r²SCAN+rVV10 gives Sr7PbS8 (P4/mmm) a formation energy per atom of -2.3 eV per atom.

optB86b-vdW gives Cs2LiGaAs2 (Ibam) a formation energy per atom of -0.6 eV per atom.

r²SCAN predicts that CaPdPb2 (Cmcm) has a formation energy per atom of -0.6 eV per atom.

r²SCAN predicts that RhIr6 (R-3) has a formation energy per atom of 0.0 eV per atom.

r²SCAN gives BeAl2SiN4 (Pna21) a formation energy per atom of -1.5 eV per atom.

r²SCAN predicts that Ti9GeS16 (P-3m1) has a formation energy per atom of -1.4 eV per atom.

r²SCAN+D4 gives Nb2TeBr3 (P-1) a formation energy per atom of -0.9 eV per atom.

r²SCAN+rVV10 gives Bi2Se3 (bismuth selenide) (Pmma) (nonmagnetic calculation) a formation energy per atom of -0.4 eV per atom. Measurements on Bi2Se3 (R-3m) find a formation enthalpy of -0.2901 eV/atom (298 K, thermochemical measurement).